First-principles data

When a neutral vacant P site in orthorhombic Zr4PN2 in Cmcm, No. 63 (28-site supercell) is calculated with r2SCAN+rVV10, the density of states within about 0.4 eV of the Fermi level is 0.451 states/eV per atom.

When a neutral Zn-on-In antisite in Hf4ZnInN2 in P-6m2 (32-atom cell) is calculated with r2SCAN, the density of states within about 0.4 eV of the Fermi level is 0.314 states/eV per atom.

We ran PBEsol on Fe-site Bi (next to 8 Fe) in cubic triiron silicide (Fe3Si) in Fm-3m, No. 225 (substitution level 1/24) and found that its density of states within about 0.4 eV of the Fermi level is 0.897 states/eV per atom, its spin polarisation near the Fermi level is 27.27 %, its net spin moment of the cell is 31.59 μB and its largest spin moment on one atom is 2.564 μB.

We ran LDA on Zr2VNi3 in R-3m and found that its density of states within about 0.4 eV of the Fermi level is 1.256 states/eV per atom.

We ran r2SCAN+rVV10 on Ge-site In (site 1 of 3) in tetragonal MnNi3La2Ge4 in P-4m2, No. 115 (substitution level 1/16) and found that its density of states within about 0.4 eV of the Fermi level is 0.534 states/eV per atom, its spin polarisation near the Fermi level is 1.75 %, its net spin moment of the cell is 14.89 μB and its largest spin moment on one atom is 3.798 μB.

When tetragonal MgPd2Y3 in P4/mmm, No. 123 is calculated with AM05, the density of states within about 0.4 eV of the Fermi level is 0.797 states/eV per atom.

We ran HISS on tetragonal Ta5Ti2 in I4/mmm, No. 139 and found that its density of states within about 0.4 eV of the Fermi level is 1.174 states/eV per atom.

When LaNiRuGe2 in I-4m2 is calculated with optB86b-vdW, the density of states within about 0.4 eV of the Fermi level is 0.668 states/eV per atom.

We ran OFR2 on Ni-site Pt in tetragonal NiFe2Hf3 in P4/mmm, No. 123 (substitution level 1/4) (remark: doubtful: the average over energy may be far from the value at the Fermi level itself, and can even change the other way) and found that its density of states within about 0.4 eV of the Fermi level is 0.770 states/eV per atom.

We ran r2SCAN on a neutral C interstitial defect in trigonal Zr2N in P-3m1, No. 164 (27-site supercell) and found that its density of states within about 0.4 eV of the Fermi level is 0.595 states/eV per atom.

When a neutral native C interstitial in trigonal WTa4C2N3 in P3m1, No. 156 (40-site supercell) is calculated with HSEsol (remark: doubtful: the average over energy may be far from the value at the Fermi level itself, and can even change the other way), the density of states within about 0.4 eV of the Fermi level is 0.201 states/eV per atom.

When a neutral Y vacancy in Y2TaNbSi2 in P-4m2 (24-atom cell) is calculated with r2SCAN, the density of states within about 0.4 eV of the Fermi level is 0.590 states/eV per atom.